Calculated properties

ZrNI (R-3m), start: r²SCAN by GW (G0W0 from r2SCAN) → calculated band gap Eg 2.01 eV
HfWO₄ (C2/m) by r2SCAN meta-GGA → formation energy from the elements -2.83 eV atom⁻¹
Li₃RhH₄ (Cmcm) by r2SCAN meta-GGA → mean reaction energy for full H₂ release 1.66 eV per molecule, theoretical weight loss on complete H₂ release 3.16 %
MgAlH5 (C2221), (010) surface by r2SCAN meta-GGA → γ_surf 0.60 J/m^2